DFT results

triclinic KNa₂YBr₅Cl (P1, triclinic); vdW-DF-C09 (remark: doubtful); hole effective mass mh* harmonically averaged over directions 6.401 m_0
monoclinic BiSb₃Se₄Te₂ (Cm, monoclinic); rev-vdW-DF2 (remark: doubtful: the gap is so narrow that the bands may be inverted); hole effective mass mh* harmonically averaged over directions 0.142 m_0